- orthorhombic C₁₂H₈Br₂CoN₄ (Pnnm, no. 58): r²SCAN+rVV10 m_e* (DOS) 15 mₑ, effective density of states for electrons at T = 300 K 1.5e+21 cm⁻³, E(next same-spin CB) − E(lowest CB) 0.00 eV, energy offset to the CBM of the other spin channel 0.07 eV, m_h* 3.7 mₑ, m*_DOS,h 2.5 mₑ
- monoclinic NaTbP₄O₁₂ (P2₁/c, no. 14): r2SCAN m_e* (DOS) 0.55 mₑ, effective density of states for electrons at T = 300 K 1e+19 cm⁻³, CB1–CB2 separation 0.51 eV, m_h* 8.1 mₑ, m*_DOS,h 9.9 mₑ, 300 K effective density of valence-band states N_V 7.8e+20 cm⁻³
- BaV3O8 (P21/m): r²SCAN+U m_e* (DOS) 14 mₑ, effective density of states for electrons at T = 300 K 1.3e+21 cm⁻³, E(next same-spin CB) − E(lowest CB) 0.00 eV, m_h* 9.6 mₑ, m*_DOS,h 13 mₑ, 300 K effective density of valence-band states N_V 1.2e+21 cm⁻³
- Rb4H2BrCl (P2/m): r²SCAN+rVV10 m_e* (DOS) 0.49 mₑ, effective density of states for electrons at T = 300 K 8.7e+18 cm⁻³, CB1–CB2 separation 0.36 eV, m_h* 14 mₑ, m*_DOS,h 12 mₑ, 300 K effective density of valence-band states N_V 9.8e+20 cm⁻³
- orthorhombic Tm₃GaO₆ (Cmc2₁, no. 36): r2SCAN m_e* (DOS) 0.44 mₑ, effective density of states for electrons at T = 300 K 7.2e+18 cm⁻³, CB1–CB2 separation 1.14 eV, m_h* 2.1 mₑ, m*_DOS,h 4.4 mₑ, 300 K effective density of valence-band states N_V 2.4e+20 cm⁻³
- K3TlCe2Se6 (C2/m): r²SCAN+rVV10 m_e* (DOS) 26 mₑ, effective density of states for electrons at T = 300 K 3.3e+21 cm⁻³, CB1–CB2 separation 0.00 eV, m_h* 4.1 mₑ, m*_DOS,h 5.3 mₑ, 300 K effective density of valence-band states N_V 3.1e+20 cm⁻³
- rhombohedral Rb₄PtO₂ (R-3m, no. 166): r²SCAN+rVV10 m_e* (DOS) 1.5 mₑ, effective density of states for electrons at T = 300 K 4.4e+19 cm⁻³, CB1–CB2 separation 1.89 eV, m_h* 19 mₑ, m*_DOS,h 27 mₑ, 300 K effective density of valence-band states N_V 3.5e+21 cm⁻³
- hexagonal CsEuO₂ (P6₃/mmc, no. 194): r2SCAN m_e* (DOS) 3.7 mₑ, effective density of states for electrons at T = 300 K 1.8e+20 cm⁻³, E(next same-spin CB) − E(lowest CB) 0.00 eV, energy offset to the CBM of the other spin channel 2.19 eV, m_h* 2.4 mₑ, m*_DOS,h 4.6 mₑ
- monoclinic cobalt diphosphide (P2₁/c, no. 14): r2SCAN m_e* (DOS) 5.6 mₑ, effective density of states for electrons at T = 300 K 3.3e+20 cm⁻³, CB1–CB2 separation 0.00 eV, m_h* 0.61 mₑ, m*_DOS,h 0.81 mₑ, 300 K effective density of valence-band states N_V 1.8e+19 cm⁻³
- C12H12N2O2 (P21/c): r²SCAN+rVV10 m_e* (DOS) 1.6 mₑ, effective density of states for electrons at T = 300 K 5.2e+19 cm⁻³, CB1–CB2 separation 0.14 eV, m_h* 21 mₑ, m*_DOS,h 17 mₑ, 300 K effective density of valence-band states N_V 1.7e+21 cm⁻³
- monoclinic RbYbP₄O₁₂ (P2₁/c, no. 14): r2SCAN m_e* (DOS) 22 mₑ, effective density of states for electrons at T = 300 K 2.6e+21 cm⁻³, E(next same-spin CB) − E(lowest CB) 0.00 eV, m*_DOS,h 12 mₑ, 300 K effective density of valence-band states N_V 1.1e+21 cm⁻³, separation of the two highest valence bands in the VBM spin channel 0.00 eV
- rhombohedral HfHSeBr (R3m, no. 160): r²SCAN+rVV10 m_e* (DOS) 3.0 mₑ, effective density of states for electrons at T = 300 K 1.3e+20 cm⁻³, CB1–CB2 separation 0.43 eV, m_h* 0.73 mₑ, m*_DOS,h 3.2 mₑ, 300 K effective density of valence-band states N_V 1.4e+20 cm⁻³
- Rb2NaIn3Br6 (C2/m): r²SCAN+rVV10 m_e* (DOS) 0.47 mₑ, effective density of states for electrons at T = 300 K 8e+18 cm⁻³, CB1–CB2 separation 0.89 eV, m_h* 3.3 mₑ, m*_DOS,h 5.4 mₑ, 300 K effective density of valence-band states N_V 3.2e+20 cm⁻³
- zinc chloroborate boracite: r2SCAN m_e* (DOS) 0.59 mₑ, effective density of states for electrons at T = 300 K 1.1e+19 cm⁻³, CB1–CB2 separation 0.76 eV, m_h* 6.0 mₑ, m*_DOS,h 8.7 mₑ, 300 K effective density of valence-band states N_V 6.5e+20 cm⁻³
- CsCdMnCl5 (C2/c): r²SCAN+U+rVV10 m_e* (DOS) 0.60 mₑ, effective density of states for electrons at T = 300 K 1.2e+19 cm⁻³, E(next same-spin CB) − E(lowest CB) 0.45 eV, m_h* 3.3 mₑ, m*_DOS,h 3.9 mₑ, 300 K effective density of valence-band states N_V 1.9e+20 cm⁻³
- Tl2NpI2Br4 (C2/m): r²SCAN+rVV10 m_e* (DOS) 10 mₑ, effective density of states for electrons at T = 300 K 8.5e+20 cm⁻³, E(next same-spin CB) − E(lowest CB) 0.03 eV, m_h* 4.6 mₑ, m*_DOS,h 4.3 mₑ, 300 K effective density of valence-band states N_V 2.3e+20 cm⁻³
- RaTiO3 (Pm-3m): r2SCAN m_e* (DOS) 3.2 mₑ, effective density of states for electrons at T = 300 K 1.4e+20 cm⁻³, CB1–CB2 separation 0.00 eV, m_h* 1.3 mₑ, m*_DOS,h 2.4 mₑ, 300 K effective density of valence-band states N_V 9.5e+19 cm⁻³
- RbBrF6 (R-3m): r2SCAN m_e* (DOS) 21 mₑ, effective density of states for electrons at T = 300 K 2.4e+21 cm⁻³, CB1–CB2 separation 0.00 eV, m_h* 6.2 mₑ, m*_DOS,h 9.7 mₑ, 300 K effective density of valence-band states N_V 7.6e+20 cm⁻³
- triclinic C₁₈H₁₄BrN₃O₂ (P-1, no. 2): r²SCAN+rVV10 m_e* (DOS) 8.5 mₑ, effective density of states for electrons at T = 300 K 6.3e+20 cm⁻³, CB1–CB2 separation 0.03 eV, m_h* 3.4 mₑ, m*_DOS,h 5.5 mₑ, 300 K effective density of valence-band states N_V 3.2e+20 cm⁻³
- RbCuMnCl5 (C2/c): r²SCAN+U+rVV10 m_e* (DOS) 2.5 mₑ, effective density of states for electrons at T = 300 K 9.8e+19 cm⁻³, E(next same-spin CB) − E(lowest CB) 0.00 eV, energy offset to the CBM of the other spin channel 3.53 eV, m_h* 0.91 mₑ, m*_DOS,h 1.5 mₑ
- monoclinic Li₅Cu(PO₄)₂ (Pm, no. 6): r2SCAN m_e* (DOS) 0.58 mₑ, effective density of states for electrons at T = 300 K 1.1e+19 cm⁻³, CB1–CB2 separation 2.70 eV, m_h* 6.0 mₑ, m*_DOS,h 9.0 mₑ, 300 K effective density of valence-band states N_V 6.7e+20 cm⁻³
- Fr2TlLuF6 (Fm-3m): r2SCAN m_e* (DOS) 2.4 mₑ, effective density of states for electrons at T = 300 K 9.4e+19 cm⁻³, CB1–CB2 separation 0.67 eV, m_h* 1.2 mₑ, m*_DOS,h 2.7 mₑ, 300 K effective density of valence-band states N_V 1.1e+20 cm⁻³
- AgBePO4 (I-4): r2SCAN m_e* (DOS) 0.53 mₑ, effective density of states for electrons at T = 300 K 9.7e+18 cm⁻³, CB1–CB2 separation 4.37 eV, m_h* 6.3 mₑ, m*_DOS,h 17 mₑ, 300 K effective density of valence-band states N_V 1.8e+21 cm⁻³
- hexagonal CuAuAl₂O₄ (P-6m2, no. 187): r2SCAN m_e* (DOS) 0.91 mₑ, effective density of states for electrons at T = 300 K 2.2e+19 cm⁻³, CB1–CB2 separation 1.58 eV, m_h* 0.84 mₑ, m*_DOS,h 3.9 mₑ, 300 K effective density of valence-band states N_V 1.9e+20 cm⁻³
- triclinic Li₂CaPuCl₈ (P-1, no. 2): r²SCAN+rVV10 m_e* (DOS) 13 mₑ, effective density of states for electrons at T = 300 K 1.2e+21 cm⁻³, E(next same-spin CB) − E(lowest CB) 0.34 eV, energy offset to the CBM of the other spin channel 1.03 eV, m_h* 7.2 mₑ, m*_DOS,h 4.6 mₑ
- cubic Sr₄MnSn₃O₁₂ (Im-3m, no. 229): r²SCAN+U m_e* (DOS) 3.9 mₑ, effective density of states for electrons at T = 300 K 1.9e+20 cm⁻³, E(next same-spin CB) − E(lowest CB) 0.00 eV, m_h* 2.5 mₑ, m*_DOS,h 5.1 mₑ, 300 K effective density of valence-band states N_V 2.9e+20 cm⁻³
- orthorhombic NaAgHgBr₄ (Imma, no. 74): r²SCAN+rVV10 m_e* (DOS) 0.26 mₑ, effective density of states for electrons at T = 300 K 3.4e+18 cm⁻³, CB1–CB2 separation 0.38 eV, m_h* 2.3 mₑ, m*_DOS,h 6.7 mₑ, 300 K effective density of valence-band states N_V 4.3e+20 cm⁻³
- triclinic C₁₀H₆F₃LiN₆ (P-1, no. 2): r²SCAN+rVV10 m_e* (DOS) 13 mₑ, effective density of states for electrons at T = 300 K 1.2e+21 cm⁻³, CB1–CB2 separation 0.08 eV, m_h* 17 mₑ, m*_DOS,h 13 mₑ, 300 K effective density of valence-band states N_V 1.2e+21 cm⁻³
- monoclinic BiMnO₄ (P2/c, no. 13): r²SCAN+U m_e* (DOS) 2.8 mₑ, effective density of states for electrons at T = 300 K 1.2e+20 cm⁻³, E(next same-spin CB) − E(lowest CB) 0.04 eV, m_h* 3.0 mₑ, m*_DOS,h 5.9 mₑ, 300 K effective density of valence-band states N_V 3.6e+20 cm⁻³
- monoclinic FePaOsO₆ (C2/c, no. 15): r²SCAN+U m_e* (DOS) 1.4 mₑ, effective density of states for electrons at T = 300 K 4.2e+19 cm⁻³, E(next same-spin CB) − E(lowest CB) 0.15 eV, energy offset to the CBM of the other spin channel 1.62 eV, m_h* 6.0 mₑ, m*_DOS,h 7.0 mₑ
- Cu2InVS4 (Ama2): r2SCAN m_e* (DOS) 4.1 mₑ, effective density of states for electrons at T = 300 K 2.1e+20 cm⁻³, CB1–CB2 separation 0.00 eV, m_h* 2.5 mₑ, m*_DOS,h 5.0 mₑ, 300 K effective density of valence-band states N_V 2.8e+20 cm⁻³
- orthorhombic Y₃MnS₆ (Cmc2₁, no. 36): r2SCAN m_e* (DOS) 7.1 mₑ, effective density of states for electrons at T = 300 K 4.7e+20 cm⁻³, E(next same-spin CB) − E(lowest CB) 0.00 eV, m_h* 8.8 mₑ, m*_DOS,h 9.1 mₑ, 300 K effective density of valence-band states N_V 6.9e+20 cm⁻³